In4GaP3Sb2 in F222, Se substituting for Sb, 1 in 6 by optB88-vdW (remark: doubtful: it includes the strain energy of another functional's geometry) → substitution energy -0.62 eV
TiSn<sub>4</sub>S<sub>2</sub>Se<sub>8</sub> in P3m1, substitutional phosphorus impurity at the sulfur site (P<sub>S</sub>) (site 2 of 2), 1 of 6 replaced by LDA (remark: doubtful: it includes the strain energy of another functional's geometry) → substitution energy 1.68 eV